Crystal, Symmetry, Theory, Lowest Γ-point phonon frequency excluding acoustic modes (imaginary reported as negative) [cm^-1]
ScPdCuGe2, I-4m2, GGA-PBEsol, 92.43
Zn2Cd4Se5Te, "P3m1, #156", Stillinger-Weber (force field), 30.87